compound, system, theory, remark, result
bond scission in CH3N* yielding CH2N* + H* on hexagonal MoSi2(10-11) terminated by Si atoms, -, rev-vdW-DF2, this method missed its lab check, "forward barrier Ea,fwd, referenced to the adsorbed reactant 0.88 eV"
reaction Ir(Me-amd)(CO)2* → Ir(Me-amd)(CO)* + CO* on Si-terminated IrSi(011) (axes b < a < c), "Me-amd: N,N'-dimethylacetamidinate", rev-vdW-DF2, this method missed its lab check, "forward barrier Ea,fwd, referenced to the adsorbed reactant 0.63 eV; saddle-point energy with respect to the gaseous reactant -2.93 eV"
decomposition of adsorbed CH3NCH2 to adsorbed CH3NCH and adsorbed H on silicon-terminated HfSi(210) (indexed with b < c < a), -, rev-vdW-DF2, this method missed its lab check, "forward barrier Ea,fwd, referenced to the adsorbed reactant 0.56 eV; saddle-point energy with respect to the gaseous reactant -1.13 eV"
"*WO2Cl2 → *WO2Cl + *Cl on t-WSi2(112) (tetragonal phase, Si-terminated)", -, RPBE//rev-vdW-DF2, it probably has a faster way to split, "forward barrier Ea,fwd, referenced to the adsorbed reactant 0.47 eV; saddle-point energy with respect to the gaseous reactant -0.98 eV"
reaction Ti(HN(CH3)2)(N(CH3)2)(NH)* → Ti(N(CH3)2)(NH)* + HN(CH3)2* on N/Ti-terminated TiN(100), -, r2SCAN+rVV10//rev-vdW-DF2, the same calculation in rev-vdW-DF2 missed its lab check, "forward barrier Ea,fwd, referenced to the adsorbed reactant 0.47 eV"
the reaction CH3CCH* → CH2CCH* + H* on Si-terminated CoSi2(111), -, rev-vdW-DF2, this method missed its lab check, "forward barrier Ea,fwd, referenced to the adsorbed reactant 1.46 eV; saddle-point energy with respect to the gaseous reactant -0.90 eV"
reaction Ru(CH2CHCH2)2(cod)* → Ru(CH2CHCH2)(CH2CCH2)(cod)* + H* on Ru(0001), "cod: 1,5-cyclooctadiene", RPBE//rev-vdW-DF2, "it probably has a faster way to split; the reactant is unbound in this method, so this means little", "forward barrier Ea,fwd, referenced to the adsorbed reactant 1.12 eV"
bond scission in Ta(NH)I5* to give TaI5* and NH* on the N-terminated ε-TaN(10-11) slab, -, rev-vdW-DF2, "this method missed its lab check; a pose with a barely broken bond is lower; the path may rise further; the barrier may be far too high, as the path may not begin at the reactant's lowest pose; only an estimate, as no saddle converged; a reactant or product has no intact minimum", "forward barrier Ea,fwd, referenced to the adsorbed reactant 0.26 eV"